Simulation summary

## attack of two HF molecules in water that cleaves the W–O bond of WO₂(OH)-OWO₂OH (a molecular model of WO₃), pathway with the new ligand coordinating to the metal first, 3 additional explicit waters, preformed etchant complex at 1 mol/L
PBE0-D3(BJ)/SMD//B3LYP-D4 results
remark: this method missed its lab check; includes the metal's uptake of water; the metal may hold too few waters; forms with a further bridge, which can be much lower, were left out
ΔG of the reactant complex vs. separated reactants (25 °C): -1.0 kJ mol⁻¹
relative Gibbs energy of intermediate 1 (bond intact, new group other than H2O on the metal center, 25 °C, separated reactants = 0): -35.4 kJ mol⁻¹
ΔG(TS2, 3 H transfers) vs. separated reactants at 25 °C: 15.5 kJ mol⁻¹
ΔG(IM2) relative to isolated reactants (bond unbroken, new metal-bound group other than H₂O, T = 25 °C): 1.2 kJ mol⁻¹
relative Gibbs energy of the post-reaction complex (25 °C, separated reactants as zero): 1.1 kJ mol⁻¹

## baddeleyite-type HfO₂, Sc_Hf, μi = μi(pure element) for every species
r2SCAN with HSE06 band edges results
remark: not checked against measurements
ΔHf (EF = E_VBM + Eg/2): 0.84 eV
defect charge state q (EF at midgap): -1 e

## the reaction Ru(PhEt)(chd)* → Ru(cyclo[CH2CHCHCHCHCH])(PhEt)* + H* on Ru(0001) precovered with 1.3 PhEt per nm², 1.59 nm² cell, PhEt: ethylbenzene, chd: 1,3-cyclohexadiene
rev-vdW-DF2 results
d(C–H) at the transition state for the bond being cleaved: 1.59 Å
imaginary frequency of the transition state (magnitude, rigid slab): 908 1/cm
net adsorbate charge at the transition state from Bader analysis: -0.22 e
zero-point vibrational energy correction to the forward reaction barrier: -0.11 eV

## elementary step WCl₅* + SiH₃* → WCl₄* + SiH₃Cl* on Si-terminated tetragonal WSi₂(112)
r2SCAN+rVV10//rev-vdW-DF2 results
remark: the same calculation in rev-vdW-DF2 missed its lab check; the saddle is mainly another motion than the bond's breaking; a reactant or product has no intact minimum; further bonds break past the saddle
activation energy relative to the separately adsorbed reactants: 0.28 eV

## a-Al₂O₃ (7.2 OH/nm²), reaction MoF6 → MoF5* + F* at a full inhibitor layer of (dimethylamino)trimethylsilane (bound by SiMe3(NMe2) + H* → SiC3H9* + C2H7N; 2.7 per nm²), 10 Pa gas pressure, 1.11 nm² cell
transition-state theory on rev-vdW-DF2//r2SCAN+rVV10 results
remark: not checked against measurements; one patch of a glass that a learned potential made; the slab has a lower form; with estimated vibrations
log10 of the net turnover frequency in s⁻¹ at 250 °C, neglecting competing reactions: -22.6
log10 of the net turnover frequency in s⁻¹ at 400 °C, neglecting competing reactions: -17.8
log10 of the net turnover frequency in s⁻¹ at 550 °C, neglecting competing reactions: -15.2

## a-InGaZnO₄ with 6.9 OH/nm², reaction O-Sn(OMe)3* + H2O → O-Sn(OH)(OMe)2* + MeOH (co-reactant's ligand exchange; following O-H* + Sn(OMe)4 → O-Sn(OMe)3* + MeOH; the grafted Sn is bonded to one O and one OH of the surface), 1.16 nm² slab cell
rev-vdW-DF2//r2SCAN+rVV10 results
remark: not checked against measurements; one patch of a glass that a learned potential made
reactant adsorption energy (negative if bound): -0.99 eV
E_rxn (separated products vs. separated reactants): 0.20 eV
reaction energy ΔE, separated reactants → separated products, at the most favorable site found: -0.01 eV
ΔE_rxn from the separated reactants to the adsorbed products, prior to desorption: -0.60 eV
desorption energy of the gaseous product: 0.80 eV

## defect complex of an indium vacancy and an added hydrogen atom near the a-HfO₂/a-In₃GaZn₂O₈ heterointerface, d_int = 3.2 Å (in a-In₃GaZn₂O₈, from interface #1)
HSE06 results
remark: one site in one model
net spin moment, q = +1: 1 μB
shortest interatomic distance from the H atom to a bonded neighbour, O, charge state +1: 0.978 Å
IAO atomic charge of H for the defect in charge state +1: 0.38 e
largest Hirshfeld atomic magnetic moment, on O, in charge state +1: 0.54 μB

## decomposition of surface-bound BCl₃ to surface-bound BCl₂ and chlorine adatom on Mo(111)
optB88-vdW//rev-vdW-DF2 results
remark: not checked against measurements
ΔE_rxn (species adsorbed separately): -0.46 eV

## a 6-atom Ti cluster on bare TiN(111), ending in Ti, lowest flat-lying form
PBEsol results
remark: the slab's magnetism may be an artefact
closest Ti···Ti contact within the cluster: 2.42 Å
shortest bond length to surface Ti: 2.56 Å
total Hirshfeld spin moment of the cluster: 0.0 μB
cluster adhesion energy referenced to the unrelaxed gas-phase cluster in its supported shape (positive means bound): 17.95 eV

## [RhCl(PF₃)₂]2/Si₂H₆ thermal ALD process for RhSi on Si-terminated RhSi(011) (MnP type, b < a < c setting), doses: 10 Pa for 2 s then 100 Pa for 10 s, with 5 s purges
a mean-field microkinetic model on optB88-vdW//rev-vdW-DF2 (worse than guessing on published processes) results
remark: this model missed its lab check; growth from the precursor alone may be false; some by-products' volatility is assumed; saturation is unsure, as dense layers rebuild the surface; unlimited, CVD-like growth from an endless supply of gas; the amount may depend on the film's assumed reach
net Rh growth per cycle at 400 °C: 34 atoms/nm²
net Si growth per cycle at 400 °C: 45 atoms/nm²

## second transition state in the aqueous cleavage of the Ge-N bond of Ge(OH)3-NHGe(OH)3 (a cluster model of the oxidised surface of a nitride of Ge) by F⁻, 3 further explicit waters, etchant at 1 mol/L, associative path; at this point: H transfer
B3LYP-D4/C-PCM results
Ge–N(leaving group) distance: 2.021 Å
magnitude of the imaginary frequency ν‡: 767 1/cm

## gas-phase reaction TaEt5 + NH3 → TaEt4(NH2) + C2H6
PBE0-D3(BJ) results
absolute wavenumber of the transition state's imaginary normal mode: 1318 1/cm
r‡(N···H), breaking: 1.291 Å
r‡(Ta···C), breaking: 2.478 Å
interatomic distance between carbon and hydrogen in the transition state, for the bond that forms: 1.412 Å
interatomic distance between tantalum and nitrogen in the transition state, for the bond that forms: 2.186 Å

## gaseous HfI2
ωB97M-V//PBE0-D3(BJ) results
remark: spin-contaminated
ΔEST (ET − ES): 40.1 kJ mol⁻¹

## AlN (wurtzite), monodomain (0001) layer at a biaxial strain of -3%
PBEsol results
remark: not checked against measurements
33 component of the piezoelectric stress tensor e: 1.08 C/m2
31 component of the piezoelectric stress tensor e: -0.80 C/m2
15 component of the piezoelectric stress tensor e: -0.56 C/m2
substrate-clamped piezoelectric coefficient (e31,f): -1.07 C/m2

## reaction TaCp(CO)4(g) + Si2H6(g) → TaSi2(s) + 5/2 C2H4(g) + 4 CO(g) + 1/2 H2(g)
optB88-vdW//rev-vdW-DF2 results
remark: this method missed its lab check, putting depositions too far uphill
electronic energy of reaction: 2.30 eV
ΔrG at 200 °C, pi = 1 bar for every gas: -1.06 eV
ΔrG at 300 °C, pi = 1 bar for every gas: -1.76 eV
ΔrG at 400 °C, pi = 1 bar for every gas: -2.44 eV

## hexagonal TaN (P6̄m2), V_Ta–F complex, F coordinated by 2 Ta and 4 N, vacancy formation energy included, F from HF releasing H₂, removed Ta referenced to elemental Ta
r2SCAN+rVV10 on rescaled r2SCAN geometries results
remark: not checked against measurements
heat of solution without zero-point correction: 4.00 eV
solution energy with zero-point vibrational energy (ZPVE) evaluated at the r2SCAN level: 3.98 eV

## 4H-SiC, Ru_C, polytype 4H, C_k site, neutral charge state, directional average
PBEsol (partly with r2SCAN force constants) + T-matrix and Boltzmann transport results
remark: the same calculation in r2SCAN missed its lab check; rough, as it's largely extrapolated to long waves; from a small supercell, whose images affect the defect strongly
phonon thermal conductivity at 300 K and a defect density of 1 × 10²¹ cm⁻³: 40.3 W/(m·K)

## double-layer α-In₂Se₃ with an AcBbA lower layer (4-fold side up) and a BcCaB upper layer (4-fold side down), compressive normal stress of 4 GPa across the layers, letters run bottom to top, capital letters denote anions
LDA results
remark: not checked against measurements; a layer's own planes slip at some shifts, so it may keep its form only by symmetry
spacing of the atomic planes bounding the van der Waals gap: 2.491 Å
electrostatic potential jump from the vacuum below to the vacuum above: -22.9 mV
rigid-layer shear (C) mode frequency: 22.9 1/cm
out-of-plane rigid-layer mode frequency: 39.2 1/cm
V_top − V_bottom (mean electrostatic potential at each layer's atoms): -22.3 mV

## beta-Si3N4 (P63/m), Ta on Si's site, net spin 1 μB at charge 0 and 0 μB at charge -1
HISS results
remark: the spin is unsure; a lower electronic state was found; such values missed their lab check
emission FWHM at 0 K for electron capture in charge state 0: 0.50 eV
PL FWHM (0 K, hole capture, initial charge -1): 0.62 eV

## Cl/Ge(001)-(2×1), Cl-covered everywhere but the reaction site, reaction SiH3CH3(g) → SiH2CH3* + H* (dissociative adsorption) at the two atoms of one dimer (bare Ge and bare Ge), 2.56 nm² slab cell
r2SCAN+rVV10 results
remark: not checked against measurements
reactant adsorption energy (negative if bound): -0.94 eV
E(product) − E(separated reactants): -1.84 eV

## CuAu-ordered GaAlAs₂, Ti_Ga, alloy with ordered site occupancies
r2SCAN with HSE06 band edges results
remark: less sure for a partly filled d or f shell; this method missed its lab check
(+1/0) CTL above the VBM: 0.75 eV
(+1/0) CTL below the CBM: 1.10 eV
(0/−1) CTL above the VBM: 1.50 eV
(0/−1) CTL below the CBM: 0.35 eV

## gaseous AsEt⁺, cation of: ethylarsenic
ωB97M-V//ωB97X-D3(BJ) results
GS spin multiplicity: 2

## m-phase HfO₂(010) film between TiN(001) contacts with 3.7 added oxygen atoms per square nanometer, N vacancy (4.2 Å into the electrode from the electrode's outer plane; nearest its centre are Ti at 2.1 Å, Ti at 2.2 Å and Ti at 2.2 Å) in a stack
PBEsol on r2SCAN geometries results
remark: atoms' shifts narrowly missed their lab check; one small model of the interface
defect-induced initial-state N 1s CLS of a single atom at 3.1 Å from the centre of the defect: 0.00 eV

## cyclo[CH₂CH₂CH₂CHCH]* + * → cyclo[CH₂CH₂CHCHCH]* + H* over Ir(111)
harmonic transition-state theory on RPBE//rev-vdW-DF2 results
log10 of the forward rate constant in s⁻¹ at 200 °C: 8.1
log10 of the forward rate constant in s⁻¹ at 300 °C: 9.1
log10 of the forward rate constant in s⁻¹ at 400 °C: 9.8
lg(k_rev/s⁻¹) at 300 °C, site-normalised, unit coverages: 7.0
log10 of the fraction of gas-phase collisions with the surface that lead to reaction at 300 °C: -7.7

## decomposition of surface-bound SiHCH₃ to surface-bound SiCH₃ and hydrogen adatom on Cu(111)
r2SCAN+rVV10//rev-vdW-DF2 results
remark: the same calculation in rev-vdW-DF2 missed its lab check
reaction barrier measured from the adsorbed reactant: 0.22 eV

## aqueous Si(OH)₃-CH₂SiH₃ + H2O reaction (Si–C cleavage, cluster model of SiC or SiCO), no further explicit waters, etchant at 1 mol/L, direct path with no adduct
B3LYP-D4/C-PCM results
remark: this method missed its lab check
free-energy increase ΔG at 25 °C between the two states identified by ωB97M-V as setting the barrier: 223.1 kJ mol⁻¹

## H-saturated Si(100)-2×1 (two H per dimer, one on each Si), band of the wag of CH2 bonded to two C (one mode per cell) at the reacting site after the step Si-H* + Si(nPr)(OMe)3 → Si-Si(nPr)(OMe)2* + MeOH, lateral cell size 1.2 nm²
rev-vdW-DF2 results
remark: the product may have lower forms
ω_harm: 1316 1/cm

## InGaZnO4 (R3m) with Si on 6.25% of the Zn sites (7.7×10²⁰ cm⁻³), crystal with Ga and Zn in separate layers, periodic array of neutral dopants, at the undoped r2SCAN lattice, site symmetry m, no spin-orbit coupling
TASK on r2SCAN geometries results
remark: not checked against measurements
calculated host Eg without dopants: 2.672 eV

## CH₂NCH(a) → CH₂(a) + HCN(a), HfN(100), Hf/N termination
rev-vdW-DF2 results
remark: this method missed its lab check; the program warned about an electronic state
reaction barrier measured from the adsorbed reactant: 0.81 eV

## reaction Ir(Me-amd)(CO)2* → Ir(CH3NC(CH3)NCH2)(CO)2* + H* on Al/Ir-terminated IrAl(110), Me-amd: N,N'-dimethylacetamidinate
rev-vdW-DF2 results
d(C–H) at the transition state for the bond being cleaved: 1.79 Å
imaginary frequency of the transition state (magnitude, rigid slab): 627 1/cm
net adsorbate charge at the transition state from Bader analysis: -0.64 e
zero-point vibrational energy correction to the forward reaction barrier: -0.20 eV

## gas-phase reaction Cu(P(CH3)3)(acac) → Cu(P(CH3)3) + acac, acac: acetylacetonate
r2SCAN-D4//PBE0-D3(BJ) results
remark: not checked against measurements
enthalpy of reaction at 298 K: 426.3 kJ mol⁻¹

## elementary step *Al(acac)I → *AlI + *acac over Al/Rh-terminated RhAl(110), acac: acetylacetonate
harmonic transition-state theory on rev-vdW-DF2 results
remark: this method missed its lab check on barriers
lg(k_rev/s⁻¹) at 300 °C, site-normalised, unit coverages: 9.1